First-principles data

With r2SCAN+rVV10, we obtain for a free-standing (100) film of 6 cation layers cut from antipolar orthorhombic (Pbca) HfO2 (indexed on a 10.0 × 5.2 × 5.0 Å cell, with 1 × (3 O replaced by 2 N) on each face per 26 Å² cell) (remark: not checked against measurements) a surface energy γ (mean of both faces, relative to the crystal and free NH3 and H2O at 0 K) of 5.54 J/m², a ΔE vs. bulk m-phase (P21/c) and free NH₃ and H₂O at 0 K of 1540.3 meV per cation, a bulk energy of the parent phase with respect to monoclinic P21/c bulk of 24.0 meV per cation, a ΔE per 3 O → 2 N substitution (vs. bare film, NH₃ in, H₂O out, negative if favorable) of 5.207 eV, an absolute value of the vacuum-level discontinuity across the film of 0.00 eV and an ionisation energy change ΔIE from the bare film (bulk band-edge reference, two-face average) of -0.30 eV.

With r2SCAN+rVV10, we obtain for the reaction SiH2I2 → SiH2I* + I* on amorphous Si₃N₄ surface with 4.3 NH₂ nm⁻² and 4.3 NH nm⁻² (slab cell with a surface area of 1.16 nm²) (remark: its edge-sharing tetrahedra may be unusually reactive; one patch of a glass that a learned potential made; the slab has a lower form) a length of the new Si-N bond in the product (shorter of two) of 1.84 Å and a length of the new Si-N bond in the product (longer of two) of 1.96 Å.

Calculations on an O atom (bonded to 1 In and 2 Ga at 1.85 to 2.05 Å) in amorphous In-Ga-Zn oxide (In:Ga:Zn = 2:2:1) (defect-free, quenched sample 4) with LAK on r2SCAN geometries (remark: such values missed their lab check; a learned potential made the glass) yield a ¹⁷O C_Q of 6.51 MHz.

Calculations on the reaction Co(EtCp)* + O* → Co(cyclo[C(CHCH3)CHCHCHCH])* + OH* on Co(0001) with rev-vdW-DF2 yield a C-H separation at the saddle point for the dissociating bond of 1.51 Å, a forming H-O bond distance at the TS of 1.11 Å, a ν‡ (magnitude of the imaginary frequency, fixed slab) of 701 cm^-1, a transition-state net Bader charge of the adsorbate of -0.61 e and a change in forward activation energy on including zero-point energy of -0.16 eV.

Calculations on the migration of N(CH₃)₂ from adsorbed Al(N(CH₃)₂)(acac) onto the Al/Ni-terminated NiAl(110) surface to leave adsorbed Al(acac) (acac: acetylacetonate) with RPBE//rev-vdW-DF2 (remark: this method puts whole depositions too far uphill) yield a ΔE_rxn (species adsorbed separately) of 0.88 eV.

Calculations on polar orthorhombic (Pca21) ZrO2 with Sc on 6.25% of the cation sites and compensating vacancies on 1.56% of the O sites ((111) film at +1% biaxial strain, one quasi-random Zr30Sc2O63 cell, uniform polarization reversal with the polar and spacer layers swapping roles) with DFT (PBEsol) (remark: not checked against measurements) yield a barrier height for polarization switching of 28.9 meV per formula unit, a relative energy of the reversed state (initial state = 0, dopants not redistributed) of 10.0 meV per formula unit and a spontaneous polarisation along c, taken as half the switched charge of 47.3 μC/cm2.

Calculations on a surface Al atom (bonded to 3 O and Cl; 2.1 Å below the surface's top heavy atom; one of 7 alike) of chlorinated α-Al2O3(0001), with 5.1 terminal Cl and 5.1 bridging OH per nm² with PBEsol ΔSCF on r2SCAN+rVV10 geometries (remark: its lab check passed, but had no case like this) yield an aluminum 2p3/2 core-electron binding energy shift (ΔCEBE) from the same level in the substrate of -0.04 eV.

Calculations on the gas-phase reaction PH2(SMe) → PH + MeSH with transition-state theory on r2SCAN-D4//PBE0-D3(BJ) (remark: not checked against measurements; the saddle lies below the separated products; the products need a change of spin) yield a log10 of the high-pressure-limit rate constant in s⁻¹ at 200 °C of -9.9, a log10 of the high-pressure-limit rate constant in s⁻¹ at 300 °C of -5.8 and a log10 of the high-pressure-limit rate constant in s⁻¹ at 400 °C of -2.9.

Calculations on the reaction MoH2(EtCp)2* + H* → MoH2(EtCp)* + EtCpH* on Mo(110) (EtCpH: 1-ethylcyclopentadiene) with r2SCAN+rVV10//rev-vdW-DF2 (remark: this method puts whole depositions too far uphill) yield a ΔE_rxn (species adsorbed separately) of 0.30 eV.

Calculations on gaseous Mo(CO)(CNMe) (name: carbonyl(methyl isocyanide)molybdenum) with binary-encounter-Bethe (BEB) theory on Hartree-Fock orbitals with an ωB97M-V threshold (remark: not checked against measurements; Hartree-Fock's electronic state may differ from DFT's; a ground state's spin is unsure) yield a maximum total electron-impact ionization cross section of 15.6 Å² and an energy of the electron-impact ionisation cross-section maximum of 74 eV.

With ωB97M-V/C-PCM//B3LYP-D4, we obtain for the wet-etch step in which aqueous OH⁻ breaks the Si-O bond of the SiO₂ cluster model Si(OH)₃-OSi(OH)F₂ (3 additional explicit water molecules, 1 M etchant, associative mechanism) (remark: this method missed its lab check; the change with temperature is unreliable) a log10 of the Eyring rate constant per bond (s⁻¹) at 80 °C and 1 M etchant of 1.7.

With ωB97M-V//ωB97X-D3(BJ), we obtain for the gas-phase reaction SnFCl₃⁻ → SnFCl₂ + Cl⁻ (remark: not checked against measurements) a ΔE of dissociation at 0 K of 2.47 eV.

With a collision-limit estimate on r2SCAN-D4//PBE0-D3(BJ) with Lindemann falloff, we obtain for the gas-phase reaction RuI3 → RuI2 + I (remark: not checked against measurements; spin-orbit coupling is treated only roughly) a common logarithm of an upper bound to k in s⁻¹ at 300 °C, N₂ bath gas at 100 Pa of -4.9.

Calculations on gaseous Co (name: cobalt atom) with ωB97M-V//ωB97X-D3(BJ) (remark: not checked against measurements) yield an adiabatic ionization potential of 7.25 eV.

Calculations on Ir(CH₂CHCH₂)₃(g) + 51/2 O₃(g) = Ir(s) + 9 CO₂(g) + 51/2 O₂(g) + 15/2 H₂O(g) with optB88-vdW//rev-vdW-DF2 (remark: this method missed its lab check, putting depositions too far uphill) yield a ΔE_elec of reaction of -89.44 eV, a Gibbs free energy change at 200 °C for gaseous reactants and products each at 1 bar of -99.66 eV, a Gibbs free energy change at 300 °C for gaseous reactants and products each at 1 bar of -101.89 eV and a Gibbs free energy change at 400 °C for gaseous reactants and products each at 1 bar of -104.07 eV.

Calculations on the reaction Co* + 2 Cl* + CO(g) → Co vacancy + CoCl2(CO)(g) at a top Co atom (originally bonded to 5 Cl) on CoCl2(10-14) (1.49 nm² cell) with r2SCAN+rVV10 (remark: not checked against measurements; another spin state is close in energy) yield an overall reaction energy per atom removed of 2.06 eV.

Calculations on an O atom (bonded to 4 In; 2.50 Å from the defect) at interstitial H (charge -1; as H on metal; nearest metals In at 2.0 Å, In at 2.1 Å, In at 2.3 Å, Zn at 2.8 Å and Ga at 3.4 Å) in a-InGaZnO (In:Ga:Zn = 5:1:3) with DFT (r2SCAN) (remark: such values missed their lab check; a learned potential made the glass; usually not the lowest form at this charge) yield a ¹⁷O C_Q of -2.23 MHz and an electric field gradient asymmetry parameter of 0.85.

With rev-vdW-DF2, we obtain for Cl in place of one Si atom 1.9 Å below the Si-terminated PtSi(011) surface (axes b < a < c) (remark: metastable, as a structure with a displaced host atom lies over 1 eV lower) a Cl height above the topmost atoms of the clean surface of -1.84 Å, a Cl displacement from the ideal lattice site of 0.58 Å, a distance between Cl and the closest Pt atom of 2.55 Å, a distance between Cl and the closest Si atom of 3.07 Å, a partial charge on Cl from Bader analysis of -0.39 e and a maximum displacement of the host atoms of 0.88 Å.

With DFT (r2SCAN), we obtain for an O vacancy defect (Vac(O)) in sinoite (disilicon dinitride oxide) (M_tot = 1 μ_B at q = -1, M_tot = 0 μ_B at q = -2) (remark: this method missed its lab check) an E(-/2-) - E_VBM of 5.58 eV and an E_CBM - E(-/2-) of 0.05 eV.

With r2SCAN+rVV10//rev-vdW-DF2, we obtain for SiH₃SiH dissociation into SiH₃ and SiH on the Si-terminated (011) surface of MnP-type RhSi (lattice axes b < a < c) (remark: the same calculation in rev-vdW-DF2 missed its lab check) a forward barrier Ea,fwd, referenced to the adsorbed reactant of 0.61 eV.

Calculations on the gas-phase fragmentation of the rearranged Rh(O)H₂⁺ cation to O⁺ and neutral RhH₂ with ωB97M-V//ωB97X-D3(BJ) (remark: not checked against measurements) yield a ΔE of dissociation at 0 K of 8.47 eV.

With r2SCAN+rVV10, we obtain for one H2 molecule in amorphous Ta₂O₅ network (at the minimum-energy site of one simulation cell, centre 2.5 Å from the closest atom of the guest-free glass, closest contact H···O = 2.18 Å) (remark: not checked against measurements; a learned potential made the glass) an E(host + dissolved gas) − E(host) − E(free gas) of -0.09 eV and a change in zero-point energy on dissolution of 0.11 eV.

With DFT (PBEsol), we obtain for B-substituted wurtzite AlN (4.17% cation-site substitution) (single-domain (0001) epitaxial film, -2% biaxial strain, alloy modeled by one Al₄₆B₂N₄₈ SQS) (remark: not checked against measurements) a piezoelectric stress constant e33 of 1.18 C m⁻², a piezoelectric stress constant e31 of -0.73 C m⁻², a piezoelectric stress constant e15 of -0.47 C m⁻² and an effective thin-film piezoelectric coefficient e31,f of -1.05 C m⁻².

Calculations on O at an interstitial site in a-InGaZnO₄ (peroxide-type site, coordination in charge state 0: O_a (Ga 1.91 Å, In 2.63 Å), O_b (In 2.17 Å, In 2.24 Å)) with DFT (r2SCAN) (remark: a learned potential made the glass; not checked against measurements, and a related check on crystals missed; one site in one model; includes a lasting rearrangement of the glass) yield an E(0/2-) - E_VBM of 0.49 eV.

With HSE06-D3(BJ)//r2SCAN+rVV10, we obtain for the etch step (*O)3SiF + HCl(g) + H2O(g) → (*O)2SiClF + *OH + H2O(g) (HCl breaking the Si-O back bond, with H2O as the proton's relay) on a-SiO₂ surface with OH coverage of 4.1 nm⁻² (fourfold-coordinated Si, initially 1.58 Å from F and 1.60/1.61/1.63 Å from its O neighbors, 1.63 Å bond dissociates, 1.45 nm² simulation cell) (remark: not checked against measurements; one patch of a glass that a learned potential made; one site of one small amorphous model; the reference surface relaxed to a lower form; the surface is metastable, as it has a lower form) a ΔE_ads of the co-adsorbed reactant pair (negative if favorable) of -0.95 eV, a reaction energy from separated reactants to separated products of -0.73 eV, a ΔEr for the most favorable site identified (isolated reactants → isolated products) of -0.79 eV, an energy change on forming the adsorbed products from the separated reactants of -1.50 eV and an E_des of the gaseous product of 0.77 eV.

With CCSD(T)//ωB97X-D3(BJ), we obtain for the gas-phase ion-pair dissociation e⁻ + SiOCl₂ → SiCl₂⁺ + O⁻ + e⁻ (remark: not checked against measurements) a minimum energy thermochemically required for the reaction at 0 K of 13.70 eV.

With HISS, we obtain for N on O's site in amorphous In-Ga oxide (In:Ga = 1:2) (at an O site originally bonded to Ga at 1.84 Å, Ga at 1.88 Å, In at 2.17 Å, Fermi level at the conduction band minimum, against ½N2 and ½O2) (remark: a learned potential made the glass; not checked against measurements, and a related check on crystals missed; one site in one model; includes a lasting rearrangement of the glass) a defect formation energy, q = +1 of 5.87 eV.

Calculations on the first intermediate in the aqueous cleavage of the Si-Si bond of SiH2(OH)-Si(SiH3)2GeH3 (a cluster model of SiGe) by HF2⁻ (3 further explicit waters, etchant at 1 mol/L, associative path; at this point: adduct) with ωB97M-V/SMD//B3LYP-D4 yield a Wiberg bond index (WBI) for the Si-Si bond to the departing group of 0.93, a net atomic charge of the silicon centre from intrinsic atomic orbitals of 0.88 e and an IAO charge q(Si) of the leaving atom of -0.19 e.

With scalar-relativistic PBE0, we obtain for an isolated neutral Be–Cd atom pair (lowest-energy state found, zero impact parameter, as a function of c.m. collision energy) (remark: not checked against measurements) a minimum approach distance at an energy of 1 eV of 2.034 Å, a minimum approach distance at an energy of 3 eV of 1.741 Å, a minimum approach distance at an energy of 10 eV of 1.370 Å, a minimum approach distance at an energy of 30 eV of 1.065 Å, a minimum approach distance at an energy of 100 eV of 0.791 Å and a minimum approach distance at an energy of 300 eV of 0.568 Å.

With RPBE//r2SCAN+rVV10, we obtain for the reaction O-H* + (O)2Zr(NMe2)2* → (O)3Zr(NMe2)* + HNMe2 (later ligand exchange; following O-H* + Zr(NMe2)4 → O-Zr(NMe2)3* + HNMe2 and then O-H* + O-Zr(NMe2)3* → (O)2Zr(NMe2)2* + HNMe2; the grafted Zr is bonded to four O of the surface) on hydroxylated ZrO₂ (monoclinic) (1̄11), 4.5 bridging OH/nm^2 (lateral cell area of 1.33 nm²) (remark: not checked against measurements; the initial surface has a lower form) a reaction energy to infinitely separated products (best site among those sampled) of -0.72 eV.

With optB88-vdW//r2SCAN+rVV10, we obtain for the reaction Ru(tmm)(CO)3 → Ru(tmm)(CO)2* + CO (Ru(tmm)(CO)3 = tricarbonyl(trimethylenemethane)ruthenium) at a full inhibitor layer of (dimethylamino)trimethylsilane (bound by SiMe3(NMe2) + H* → SiC3H9* + C2H7N; 2.7 per nm²), less one molecule per cell, on amorphous WO₃ surface bearing 4.1 OH groups per square nanometer, a model of the native oxide on W metal (slab cell with a surface area of 1.46 nm²) (remark: not checked against measurements; an unconfirmed saddle; one patch of a glass that a learned potential made) a transition-state level, with the zero of energy at the separated reactants of 0.70 eV, an activation energy from the adsorbed state of 1.64 eV and an increase in TS energy caused by the inhibitor, relative to the uninhibited surface, each at its best site of -0.04 eV.

With PBEsol ΔSCF on r2SCAN+rVV10 geometries, we obtain for a Ga atom (in C4H10Ga; bonded to 2 C, and to Co and Si of the surface) of reacted GaEt3 (split into C4H10Ga (on Co and Si) and C2H5 (on Si)) on clean CoSi₂(111) surface with Si–Co–Si trilayer termination (adsorption density 0.91 nm⁻²) (remark: its lab check passed, but had no case like this; its calibration, in a metal, may not carry over; other products may be lower) a Ga 2p3/2 binding energy (referenced to the Fermi level, calibrated to one measured line) of 1115.86 eV.